## amorphous Ga2O3, Ga atom (bonded to 4 O; 3.87 Å from the defect) at an O vacancy (charge 0; the missing O was bonded to 4 Ga; nearest metals Ga at 1.5 Å, Ga at 1.8 Å, Ga at 2.3 Å, Ga at 2.3 Å and Ga at 3.4 Å)
HSE06 on r2SCAN geometries results
remark: such values missed their lab check; a learned potential made the glass
C_Q(⁷¹Ga): 14.0 MHz

## product complex of the gas-phase ligand exchange Rh(hfac)(CO)2 + AlH3 → RhH(CO)2 + AlH2(hfac), singlet; hfac: hexafluoroacetylacetonate
PW6B95-D3(BJ)//ωB97X-D3(BJ) results
remark: not checked against measurements
enthalpy change from the free reactants at 298 K: -263.4 kJ/mol

## Co(0001) with Ni in a quarter of its top layer
RPBE results
remark: the added element's arrangement is assumed
d-band centroid of outermost-layer Co measured from the Fermi level: -1.40 eV
d-band centroid of outermost-layer Ni measured from the Fermi level: -1.58 eV

## one molybdenum atom incorporated on the silicon sublattice in the outermost plane of the silicon-terminated (011) face of IrSi, shortest axis b, longest axis c
rev-vdW-DF2 results
vertical position of Mo above the clean surface's outermost atoms: 0.42 Å
distance of Mo from the ideal lattice position: 0.44 Å
nearest-neighbor Mo–Ir distance: 2.48 Å
nearest-neighbor Mo–Si distance: 2.76 Å
net charge on molybdenum (Bader partitioning): 0.79 e
largest atomic displacement in the host lattice: 0.13 Å

## α-cristobalite SiO2(101) with 4.9 single silanols per nm², Hf atom (in C6H16HfN2; bonded to 2 N, and to 2 O of the surface) of the adsorbed product of the step O-H* + O-Hf(NEtMe)3* → (O)2Hf(NEtMe)2* + HNEtMe (earlier: Hf(NEtMe)4 binds at O-H and loses NEtMe as HNEtMe), coverage 0.61 per nm²
r2SCAN ΔSCF on r2SCAN+rVV10 geometries results
remark: not checked against measurements; the product may have lower forms; less sure for a transition metal in a compound
ΔBE(Hf 4f7/2) vs. Hf bonded to 4 N in Hf(NEtMe)4(g): 1.63 eV
initial-state part of the Hf 4f7/2 shift (relative to Hf bonded to 4 N in gaseous Hf(NEtMe)4): 1.84 eV
final-state (screening) part of the Hf 4f7/2 shift (relative to Hf bonded to 4 N in gaseous Hf(NEtMe)4): -0.21 eV

## wurtzite AlN with Nd on 25% of the cation sites, stress-free, one quasi-random Al36Nd12N48 cell
HSE06 hybrid DFT results
open-circuit longitudinal sound velocity along the c axis: 7.83 km s⁻¹

## reaction cyclo[CH(SiH)CHCHCHCH]* → cyclo[CH(Si)CHCHCHCH]* + H* on Si-terminated C49-TiSi2(021) (axes a < c < b)
rev-vdW-DF2 results
stretched Si-H bond length in the TS geometry (bond breaking): 2.24 Å
absolute value of the transition-state imaginary frequency, frozen slab: 658 1/cm
Q_ads^TS (Bader, net): -0.38 e
zero-point energy correction to the forward activation energy: -0.09 eV

## isolated Co⁰–Nb⁰ atom pair, collision: head-on, energy: CM frame, electronic state: lowest found
scalar-relativistic CCSD(T) results
remark: not checked against measurements; less sure, as one determinant describes the pair poorly
internuclear separation at closest approach for E = 1 eV: 1.571 Å
internuclear separation at closest approach for E = 3 eV: 1.516 Å
internuclear separation at closest approach for E = 10 eV: 1.380 Å
internuclear separation at closest approach for E = 30 eV: 1.215 Å

## free-standing ZrO₂ slab (parent phase: polar orthorhombic Pca21, orientation: (110), cation layers: 8), polar axis: c, adsorbed HCl: 1 per face, cell area: 37 Å²
one-shot HSE06 on r2SCAN+rVV10 orbitals and geometries results
remark: not checked against measurements; sensitive to the arrangement of H; the k-mesh can miss a band edge
electron affinity from the bulk CBM, averaged over both surfaces: 3.19 eV

## isolated Al⁰–Zn⁰ atom pair, lowest state found, referenced to the free atoms
scalar-relativistic MP2 results
remark: not checked against measurements
two-body interaction energy at 0.5 Å separation: 770.2 eV
two-body interaction energy at 0.6 Å separation: 450.7 eV
two-body interaction energy at 0.7 Å separation: 270.6 eV
two-body interaction energy at 0.8 Å separation: 158.5 eV
two-body interaction energy at 0.9 Å separation: 95.33 eV
two-body interaction energy at 1 Å separation: 59.65 eV

## Mg-doped ZnO in the planar-constrained layered hexagonal phase (50% overall cation substitution, dopants only in every other (0001) plane), fully relaxed Zn₂₄Mg₂₄O₄₈ supercell
r2SCAN+rVV10 results
Q_Bader(Mg), mean: 1.74 e
Q_Bader(Zn), mean: 1.29 e
Q_Bader(O), mean: -1.52 e

## InN [P6₃mc, no. 186], (11-20) PSF, displacement vector 1/2[1-101], one fault every 30 Å
r2SCAN meta-GGA results
remark: not checked against measurements; a shift away from the gap comes only from the repetition
calculated BGN: 0.022 eV
valence band maximum relative to that of the perfect crystal: 0.041 eV
conduction band offset relative to the perfect crystal (positive upward): 0.019 eV

## Mo(110) surface reaction step MoO₂Br₂(s) + BH₂(s) → MoO₂Br(s) + BH₂Br(s), with (s) denoting an adsorbed surface species
RPBE//rev-vdW-DF2 results
activation barrier from reactants adsorbed at infinite separation: 1.03 eV

## the gas-phase dissociation InBr3(C2H4)⁻ → InBr2(C2H4) + Br⁻
ωB97M-V//ωB97X-D3(BJ) results
remark: not checked against measurements
energy of dissociation at 0 K: 2.02 eV

## dissociation of adsorbed Al(N(CH₃)₃) into adsorbed Al and adsorbed N(CH₃)₃ on the Al-terminated Al₃Ti(110) surface
harmonic transition-state theory on optB88-vdW//rev-vdW-DF2 results
remark: the same calculation in rev-vdW-DF2 missed its lab check on barriers
log10 of the forward rate constant in s⁻¹ at 200 °C: 8.7
log10 of the forward rate constant in s⁻¹ at 300 °C: 9.6
log10 of the forward rate constant in s⁻¹ at 400 °C: 10.2
base-10 logarithm of the per-site reverse rate constant in s⁻¹ at 300 °C and unit coverages: 7.9

## formation of SiI₃* and iPr-amd* from SiI₃N(C(CH₃)(NCH(CH₃)₂))(CH(CH₃)₂)* on the NiSi(111) surface terminated by Ni and Si atoms, iPr-amd: N,N'-diisopropylacetamidinate
harmonic transition-state theory on RPBE//rev-vdW-DF2 results
remark: only an estimate, as no saddle converged
base-10 logarithm of the per-site reverse rate constant in s⁻¹ at 300 °C and unit coverages: -7.6
log₁₀ of the surface reaction probability per collision from the gas phase at 300 °C: -21.2